Ge4Ni3Pt (space group P21/m), (012) surface | r2SCAN meta-GGA (remark: on (012), O next to Ge, H to Ni and Pt) | energy of H2O's fragments side by side in r2SCAN: -0.64 eV
Bi2InNa3 (space group P21/c), (21-1) surface | r2SCAN meta-GGA (remark: on (21−1), O next to Na, H to Bi) | energy of H2O's fragments side by side in r2SCAN: -0.60 eV
Ge4Hf2Ti3 (space group P21/c), (100) surface | r2SCAN meta-GGA (remark: on (100), O next to Hf and Ti, H to Ge and Hf) | energy of H2O's fragments side by side in r2SCAN: -2.13 eV
C2NbTi (space group R-3m), (10-14) surface | r2SCAN meta-GGA (remark: on (10−14), O next to Nb, H to C) | energy of H2O's fragments side by side in r2SCAN: -0.50 eV
BaIn2PdSi (space group I4mm), (112) surface | r2SCAN meta-GGA (remark: on the Si side of (112), O next to Ba and In, H to Si) | energy of H2O's fragments side by side in r2SCAN: -1.05 eV
Ga6Mn5 (space group C2/m), (100) surface | r2SCAN meta-GGA (remark: on (100), O next to Ga and Mn, H to Mn) | energy of H2O's fragments side by side in r2SCAN: -0.54 eV
B4Ta3Zr (space group Pmm2), (001) surface | r2SCAN meta-GGA (remark: on the Ta side of (001), next to Ta) | energy of H2O's fragments side by side in r2SCAN: -3.44 eV
B11 AgTi (space group P4/nmm), (001) surface | r2SCAN meta-GGA (remark: on (001), O next to Ag, H to Ag and Ti) | energy of H2O's fragments side by side in r2SCAN: 0.49 eV
Au3BaSi (space group I4mm), (112) surface | r2SCAN meta-GGA (remark: on the Si side of (112), O next to Au and Ba, H to Si) | energy of H2O's fragments side by side in r2SCAN: -0.77 eV
C5Ti8 (space group R-3m), (01-12) surface | r2SCAN meta-GGA (remark: on the Ti2C side of (01−12), next to Ti) | energy of H2O's fragments side by side in r2SCAN: -3.49 eV
CaMg3Al8 (space group P3m1), (0001) surface | r2SCAN meta-GGA (remark: on the Mg side of (0001), next to Al and Mg) | energy of H2O's fragments side by side in r2SCAN: -1.50 eV
Ti2TaMo2 (space group I4/mmm), (110) surface | r2SCAN meta-GGA (remark: on (110), next to Mo and Ti) | energy of H2O's fragments side by side in r2SCAN: -3.43 eV